AgYTe₂ (P3m1), temperature: 900, bands: hse06, carriers: holes, doping: 19; phonons at Γ and the response to a field (r²SCAN); static permittivity, as AMSET was given it 15.3; polar phonon's effective energy 21 meV
oP10-CrB₄; phonons alone in r²SCAN, at 300 K; mean free path of electrons at 300 K in r2SCAN, with any correction for spin-orbit coupling 31.8 nm; phonon-limited resistivity at 300 K in r2SCAN, with any correction for spin-orbit coupling 15.88 μΩ cm
BiSnSb₂ (R3m), start: r²SCAN; G₀W₀@r²SCAN; lifetime of electrons at 2 eV by G0W0 13.4 fs; inelastic mean free path of electrons at 2 eV by G0W0 13.9 nm; lifetime of holes at 2 eV by G0W0 5.4 fs; inelastic mean free path of holes at 2 eV by G0W0 4.7 nm; inelastic mean free path of electrons at 5 eV by G0W0 2.2 nm
half-Heusler NiTiGe (F4̄3m), temperature: 300, mass of: Ge, mass: 118.7; Boltzmann equation in PET-MAD, on a structure that the potential relaxed and DFT didn't, with Ge's mass set to 118.7; share of the lattice thermal conductivity that is tunnelling between modes at 300 K by the Boltzmann equation in a learned potential, with one element's mass changed 0.24 %; share of the heat-carrying phonons' scattering that is by four-phonon collisions at 300 K by the Boltzmann equation in a learned potential, with one element's mass changed 2.7 %; free path beyond which half of the heat is carried at 300 K by the Boltzmann equation in a learned potential, with one element's mass changed 70.8 nm; lattice thermal conductivity along a at 300 K by the Boltzmann equation in a learned potential, with one element's mass changed 20.85 W/(m K); lattice thermal conductivity along b at 300 K by the Boltzmann equation in a learned potential, with one element's mass changed 20.85 W/(m K); lattice thermal conductivity along c at 300 K by the Boltzmann equation in a learned potential, with one element's mass changed 20.85 W/(m K)